First-principles data

At the binary-encounter-Bethe (BEB) theory on G0W0 levels//ωB97X-D3(BJ) level, gaseous GeHF2Cl (name: chlorodifluorogermane) (remark: not checked against measurements) shows a total ionization cross section at an incident electron energy of 15 eV of 0.381 Å², a total ionization cross section at an incident electron energy of 20 eV of 2.00 Å², a total ionization cross section at an incident electron energy of 30 eV of 4.78 Å², a total ionization cross section at an incident electron energy of 50 eV of 7.39 Å², a total ionization cross section at an incident electron energy of 70 eV of 8.21 Å² and a total ionization cross section at an incident electron energy of 100 eV of 8.32 Å².

At the binary-encounter-Bethe (BEB) theory on G0W0 levels//ωB97X-D3(BJ) level, gaseous MoHF5 (name: pentafluorohydridomolybdenum) (remark: not checked against measurements) shows a total ionization cross section at an incident electron energy of 15 eV of 0.0971 Å², a total ionization cross section at an incident electron energy of 20 eV of 1.47 Å², a total ionization cross section at an incident electron energy of 30 eV of 4.66 Å², a total ionization cross section at an incident electron energy of 50 eV of 8.05 Å², a total ionization cross section at an incident electron energy of 70 eV of 9.56 Å² and a total ionization cross section at an incident electron energy of 100 eV of 10.3 Å².

At the binary-encounter-Bethe (BEB) theory on G0W0 levels//ωB97X-D3(BJ) level, gaseous BF3(NCMe) (name: (acetonitrile)trifluoroboron) (remark: not checked against measurements) shows a total ionization cross section at an incident electron energy of 15 eV of 0.130 Å², a total ionization cross section at an incident electron energy of 20 eV of 1.75 Å², a total ionization cross section at an incident electron energy of 30 eV of 5.25 Å², a total ionization cross section at an incident electron energy of 50 eV of 8.95 Å², a total ionization cross section at an incident electron energy of 70 eV of 10.4 Å² and a total ionization cross section at an incident electron energy of 100 eV of 10.8 Å².

According to binary-encounter-Bethe (BEB) theory on G0W0 levels//ωB97X-D3(BJ), gaseous CoF3 (name: cobalt trifluoride) (remark: not checked against measurements) has a total ionization cross section at an incident electron energy of 15 eV of 0.0342 Å², a total ionization cross section at an incident electron energy of 20 eV of 0.985 Å², a total ionization cross section at an incident electron energy of 30 eV of 2.94 Å², a total ionization cross section at an incident electron energy of 50 eV of 5.10 Å², a total ionization cross section at an incident electron energy of 70 eV of 6.08 Å² and a total ionization cross section at an incident electron energy of 100 eV of 6.63 Å².